Calculated properties

| Compound | Symmetry | Case | Theory | Remark | Result |
|---|---|---|---|---|---|
| Zr2NiSi2 | C2/m | - | PBEsol | - | density of states within about 0.2 eV of the Fermi energy 0.593 states/eV per atom; Voigt–Reuss–Hill shear modulus 88.60 GPa; Young's modulus (Voigt–Reuss–Hill average) 225.8 GPa; Voigt-Reuss-Hill Poisson ratio ν_VRH 0.274; longitudinal acoustic velocity (polycrystalline average) 6.732 km s⁻¹; transverse elastic wave velocity in the polycrystal 3.754 km s⁻¹ |
| tetragonal TiAu3Zn2 | P4/mmm | - | HSE06 | - | density of states within about 0.2 eV of the Fermi energy 0.339 states/eV per atom; degree of spin polarisation around E_F 3.41 %; largest local magnetic moment (spin contribution) 1.012 μB |
| W4Ni9 | R-3m | (10-11) surface, 3.9 Å film | HSE06 | - | density of states within about 0.2 eV of the Fermi energy 0.653 states/eV per atom |
| Cs2TcBr6 | Fm-3m | (110) surface, 14.8 Å film | HISS | doubtful: the average over energy may be far from the value at the Fermi level itself, and can even change the other way | density of states within about 0.2 eV of the Fermi energy 0.541 states/eV per atom |
| TaNbWMo | - | (110) film, about 9 Å thick, with Cu for the outermost Mo | HSE06 | - | density of states within about 0.2 eV of the Fermi energy 0.587 states/eV per atom |
| monoclinic VNiGe(001) surface | P21/m | film thickness 13.4 Å | r²SCAN+rVV10 | - | density of states within about 0.2 eV of the Fermi energy 0.712 states/eV per atom |
| hexagonal TaRuGe(11-20) surface | P-6m2 | film thickness 10.6 Å | GAM | - | density of states within about 0.2 eV of the Fermi energy 0.893 states/eV per atom |
| MgZn2-type KAg2(10-10) surface | - | film thickness 5.0 Å | HSE06 | doubtful | density of states within about 0.2 eV of the Fermi energy 0.286 states/eV per atom |
| rutile IrO2(100) surface | - | film thickness 11.2 Å | LDA | doubtful: the cells may differ in a second way, such as a distortion that only some of them made, so their differences needn't come from the stated change | density of states within about 0.2 eV of the Fermi energy 0.793 states/eV per atom |
| Ru4Pt3 | I4/mmm | (110) surface, 9.5 Å film | r²SCAN+D3(BJ)-ATM+SOC | - | density of states within about 0.2 eV of the Fermi energy 1.079 states/eV per atom |
| trigonal Rh5Co | P-3m1 | - | HSE06 | - | density of states within about 0.2 eV of the Fermi energy 0.738 states/eV per atom; degree of spin polarisation around E_F -12.95 %; largest local magnetic moment (spin contribution) 2.330 μB |
| orthorhombic ZrRhAs(010) surface | Pnma | film thickness 7.8 Å | PBEsol | - | density of states within about 0.2 eV of the Fermi energy 0.585 states/eV per atom |